r²SCAN on r²SCAN+rVV10 geometries predicts that reacted atomic O (turned into HO2 (with OH from the slab, on Si)) on α-quartz SiO2(0001) with 9.7 geminal silanols per nm² (coverage 0.70 per nm²) (remark: other products may be lower) has a change in vacuum level on adsorption (after minus before) of 0.10 eV.

r²SCAN on r²SCAN+rVV10 geometries predicts that reacted MoF6 (split into F5H2MoN (with NH2 from the slab, with no bond to the surface) and F (on Si)) on (0001)-oriented β-Si3N4 with surface concentrations of 6.0 × 10¹⁴ NH2/cm² and 6.0 × 10¹⁴ NH/cm² (coverage = 0.67/nm2) (remark: other products may be lower) has a change in vacuum level on adsorption (after minus before) of 1.42 eV.

r²SCAN on r²SCAN+rVV10 geometries predicts that reacted CH2 (turned into CH3 (with H from the slab, on O)) on (-111)-oriented monoclinic HfO2 after surface hydroxylation (2.3 × 10¹⁴ terminal and 2.3 × 10¹⁴ bridging OH groups/cm²) (coverage = 0.76/nm2) (remark: other products may be lower) has a change in vacuum level on adsorption (after minus before) of -0.10 eV.

r²SCAN on r²SCAN+rVV10 geometries gives intact adsorbed SiH2Cl2 on Si(100)-(2×1), with one NH2 and one H on each dimer, and every NH2 on the same side of the row (coverage 0.85 per nm²) (remark: at best metastable, as a reacted form is lower) a change in vacuum level on adsorption (after minus before) of 0.64 eV.

r²SCAN on r²SCAN+rVV10 geometries predicts that intact adsorbed SiH(NMe2)3 on amorphous Al2O3 with 7.2 OH per nm² (coverage 0.90 per nm²) (remark: one small patch, and a learned potential made the glass; the surface is metastable, as it has a lower form) has a change in vacuum level on adsorption (after minus before) of -1.13 eV.

r²SCAN on r²SCAN+rVV10 geometries gives intact adsorbed iPrOH on OH-terminated amorphous InGaZnO4 (6.9 OH nm⁻²) (coverage = 0.86/nm2) (remark: one small patch, and a learned potential made the glass; the surface is metastable, as it has a lower form) a change in vacuum level on adsorption (after minus before) of -0.44 eV.